First-principles data

According to PBEsol, MoSi3C4 in #38 (P = 6 GPa) has a density of states within about 0.2 eV of the Fermi level of 0.392 states/eV per atom.